compound, space group, method, remark, "E_mix (ref. GeSiO4 and SnSiO4, both P21) [meV/atom]"
SnGeSi2O8, "P1, No. 1", GGA-PBE, doubtful: the cell and its end members may not have kept one structure, 10.35